Simulation summary

We ran PBE0-D3(BJ) on the gas-phase reaction RuI3 → RuI2 + I (remark: not checked against measurements; spin-orbit coupling is treated only roughly) and found that its reaction enthalpy for bond cleavage at 298 K is 164.8 kJ/mol and its entropy of reaction at 298 K and 1 bar is 106 J/(mol K).

We ran r2SCAN on an O atom (bonded to 2 In and 1 Ga; 1.68 Å from the defect) at interstitial H (charge +1; as a hydroxyl; nearest metals Zn at 2.4 Å, In at 2.6 Å, Zn at 2.6 Å, Ga at 2.7 Å and In at 2.8 Å) in amorphous In-Ga-Zn oxide (In:Ga:Zn = 2:1:1) (remark: not checked against measurements; a learned potential made the glass; includes a lasting rearrangement of the glass; without the cell's charged background, about 0.2 eV higher per unit of positive charge; with the core hole its sign may differ) and found that its initial-state O 1s core-level binding energy shift relative to the O average in the defect-free film is 0.09 eV and its ΔE_B(O 1s, initial state) with respect to the same site in the defect-free cell is -0.01 eV.

We ran r2SCAN on r2SCAN+rVV10 geometries on a substrate-free ZrO₂ film with a thickness of 6 cation layers, cut parallel to the (100) plane of the polar Pca21 crystal (polar axis c, with 2 HCl taken up on each face per 26 Å² cell) (remark: not checked against measurements; sensitive to the arrangement of H) and found that its abs(E_vac(top face) − E_vac(bottom face)) is 0.00 eV.

When magnesium at the Σ13 (510)[001] symmetric tilt boundary of face-centered cubic Cu (one solute atom per 0.98 nm²) is calculated with r2SCAN (remark: not checked against measurements), the surface segregation energy from a substitutional site in bulk Cu, solute at its most stable site on either fracture surface (negative if bound) is -0.93 eV.

When the gas-phase reaction Ti(OMe)3(OiPr) → Ti(OH)(OMe)3 + propene is calculated with PBE0-D3(BJ) (remark: not checked against measurements), the ΔH_298K for the reaction is 80.2 kJ/mol and the entropy of reaction at 298 K and 1 bar is 182 J/(mol K).

When an N atom (in H4HfN2; bonded to 2 H and Hf; accepting an H bond from N; one of 2 alike) of the adsorbed product of the step N-H* + N-Hf(NH2)3* → (N)2Hf(NH2)2* + NH3 (earlier: HfCl4 binds at N-H and loses Cl as HCl, then NH3 replaces the grafted group's Cl with NH2, releasing HCl (three times)) on AlN(10-10) with one NH₂ on each surface Al atom and one H on each surface N atom (coverage 1.08 per nm²) is calculated with HSE06 ΔSCF on r2SCAN+rVV10 geometries (remark: its lab check passed, but had no case like this; the product may have lower forms), the N 1s binding energy (referenced to the vacuum level of the adsorbate-free surface, calibrated to one measured line) is 402.23 eV and the nitrogen 1s core-electron binding energy shift (ΔCEBE) from the same level in the substrate is 1.29 eV.

When the first transition state in the aqueous cleavage of the Zr-N bond of Zr(OH)3-NHZr(OH)3 (a cluster model of the oxidised surface of a nitride of Zr) by HF (3 further explicit waters, etchant at 1 mol/L, a path on which the metal first binds the new group; at this point: Zr-F forms) is calculated with ωB97M-V/SMD//B3LYP-D4, the bond order (Wiberg) of the Zr–N linkage to the departing fragment is 0.57, the partial charge on the central Zr from IAO population analysis is 1.79 e, the IAO atomic charge on the departing N atom is -0.98 e and the forming-bond Zr–F Wiberg index is 0.07.

We ran HSE06-D3//r2SCAN+rVV10 on SiH3(NMe2) adsorbed on amorphous HfO2 with 6.7 OH per nm² (coverage 0.84 per nm², intact) (remark: not checked against measurements; one small patch, and a learned potential made the glass) and found that its adsorption energy (negative if bound) is -1.13 eV.